First-principles data

1. a-HfO2 (6.7 OH/nm²), (cyclopentadienyl)tris(dimethylamido)hafnium adsorbed on a full inhibitor layer of hexafluoroacetylacetone (enol) (bound by Hhfac + OH* → C5HO2F6* + H2O; 2.5 per nm²), less one molecule per cell,, supercell area of 1.19 nm²: transition-state theory on optB88-vdW//r2SCAN+rVV10 (remark: not checked against measurements; one patch of a glass that a learned potential made; the reference layer relaxed to a lower form; with estimated vibrations) kB T² d ln k_des/dT for molecular desorption at 250 °C 1.21 eV, 150 °C rate constant for desorption as the intact molecule, as log10(k/s⁻¹) 4.7, 250 °C rate constant for desorption as the intact molecule, as log10(k/s⁻¹) 7.5, 350 °C rate constant for desorption as the intact molecule, as log10(k/s⁻¹) 9.3
2. an isolated pair of neutral Te and W atoms, lowest electronic state found, positive if the W end is positive: scalar-relativistic r2SCAN dipole moment at a separation of 0.9 Å -2.20 D, dipole moment at a separation of 1 Å -1.68 D, dipole moment at a separation of 1.1 Å -1.15 D, dipole moment at a separation of 1.2 Å -0.82 D, dipole moment at a separation of 1.3 Å -0.76 D, dipole moment at a separation of 1.4 Å -1.03 D